Calculated properties

According to DFT-PBE, Nb₂Ta₂Sr₄BaO₁₅ (P3m1, trigonal) (remark: doubtful: it includes the strain energy of another functional's geometry) has a mixing energy relative to Ba₅Ta₂Nb₂O₁₅ and Sr₅Ta₂Nb₂O₁₅ in the P-3m1 structure of -1.696 meV atom⁻¹.